[HSE] Co2Ag3CuCa4O4S4 in C222 (remark: doubtful): largest single-site spin moment (m_max) = 2.654 μB
[r2SCAN+SOC] TaCs2Br2Cl2I2 in Fmmm (remark: doubtful: a missing or small moment may come from starting with too little spin, or none): near-Fermi-level density of states (DOS, window half-width ≈ 0.4 eV) = 0.601 states/eV per atom